compound, symmetry, case, method, remark, result
MoN, Pnma, "Os migration by the interstitial mechanism, axes b < c < a", RPBE on r²SCAN geometries, "not checked against measurements; the perfect host can distort, which makes this less sure", "E_m along [010] 2.84 eV; in-plane migration barrier, (100) plane 3.04 eV; activation energy for migration in three dimensions 3.21 eV; formation energy of the highest transition state for Os migration, referenced to bulk Os 10.42 eV"
cubic gallium phosphide, -, "manganese interstitial migration, path: the lowest for long-range travel, charge +2", r²SCAN, not checked against measurements, "E_m 0.92 eV; migration volume (positive if pressure raises the barrier) 3.7 Å^3; slope of migration energy vs. tensile biaxial strain in the (001) plane -24 meV/%; lower limit over orientations of the slope of hopping barrier versus tensile strain, uniaxial loading along [110] -22 meV/%; maximum strain derivative of the migration barrier over orientations, uniaxial stress along [110] (tensile strain positive) -1 meV/%"
tantalum nitride, P-62m, sodium interstitial migration, PBEsol on r²SCAN geometries, not checked against measurements, "in-plane migration barrier, (001) plane 1.60 eV; activation energy for migration in three dimensions 1.60 eV"
iridium monosilicide, Pnma, "ruthenium interstitial migration, axes b < a < c", optB86b-vdW on r²SCAN geometries, not checked against measurements, "E_m along [010] 1.98 eV; activation energy for migration in three dimensions 2.54 eV; formation energy of the highest transition state for Ru migration, referenced to bulk Ru 4.05 eV"
Ta2C, P-3m1, Li migration by the interstitial mechanism, optB86b-vdW on r²SCAN geometries, not checked against measurements, "in-plane migration barrier, (001) plane 2.53 eV; upper bound on the 3D migration barrier 3.41 eV; formation energy of the highest transition state for Li migration, referenced to bulk Li 6.05 eV"
C, Fd-3m, "Bi migration by the vacancy mechanism, path: the lowest for long-range travel, on C's site, paired with a vacancy of C, charge -1", r²SCAN, depends on the cell's size, E_m 10.46 eV
anatase titanium dioxide, -, "chromium interstitial migration, path: the lowest for long-range travel, charge +3", HSE06, not checked against measurements, E_m 1.18 eV
zirconium carbide, Fm-3m, rhenium interstitial migration, RPBE on r²SCAN geometries, not checked against measurements, "activation energy for migration in three dimensions 0.44 eV; formation energy of the highest transition state for Re migration, referenced to bulk Re 8.91 eV"